Computed values

When ZnAlON (space group Pca2₁) is calculated with r²SCAN, the square root of the a-axis mean-square displacement of Zn at 298 K is 0.076 Å, the Zn rms displacement from equilibrium along b, ⟨u_b²⟩^(1/2), at 298 K is 0.069 Å, the root mean square atomic displacement (Zn, ∥ c, 298 K) is 0.080 Å, the square root of the a-axis mean-square displacement of Al at 298 K is 0.059 Å, the Al rms displacement from equilibrium along b, ⟨u_b²⟩^(1/2), at 298 K is 0.061 Å and the root mean square atomic displacement (Al, ∥ c, 298 K) is 0.061 Å.
We ran PBEsol+U on MnSnRuO₆ (space group P4₂nm) and found that its static k value is 18.2.
When BaPtSn3 (space group I4mm) is calculated with r²SCAN, the plasma frequency is 4.3 eV, the rms Fermi velocity is 0.77 ×10⁶ m/s, the DOS at EF summed over both spin channels is 0.32 per eV per atom, the Eliashberg coupling constant λ is 0.33, the transport electron-phonon coupling constant is 0.32 and the λtr-weighted median phonon energy is 11 meV.
We ran r²SCAN+rVV10 on Ga₄SnSb₂Se (space group I-42m) and found that its rate of change of the top mode's frequency with pressure is 4.4 cm-1/GPa, its mode Grüneisen parameter γ of the highest optical phonon is 1.00, its minimum mode Grüneisen parameter γ_min (ω ≥ 50 cm-1) is -1.6 and its incompressibility is 53 GPa.